Calculated properties

P-3m1 SrMg2As2(0001) on Fm-3m MnS(100) by r2SCAN+rVV10 with HSE06 band edges → VBM of the film relative to the substrate 0.797 eV, CBM of the film relative to the substrate -0.165 eV
AgInSe2(101)/Ba2ZnN2(110) by r2SCAN+rVV10 with HSE06 band edges → VBM of the film relative to the substrate -0.0529 eV, CBM of the film relative to the substrate -0.354 eV
LiO(0001)/rhombohedral Al2O3(01-12) by r2SCAN+rVV10 with HSE06 band edges → VBM of the film relative to the substrate 1.52 eV, CBM of the film relative to the substrate -2.32 eV
LiF(100)/cubic C(100) by r2SCAN+rVV10 with HSE06 band edges → VBM of the film relative to the substrate -2.24 eV, CBM of the film relative to the substrate 4.30 eV